Simulation summary

Within DFT-PBEsol, the band of the O-H stretch of weakly hydrogen-bonded OH bonded to Si (the lower in wavenumber of 2 such; 2 modes per cell) at the reacting site before the step O-H* + HfBr4 → O-HfBr3* + HBr on α-cristobalite SiO₂(101) with a single-silanol density of 4.9 nm⁻² (1.6 nm² per periodic cell) is found to have a mean length of the stretching bonds of 0.985 Å.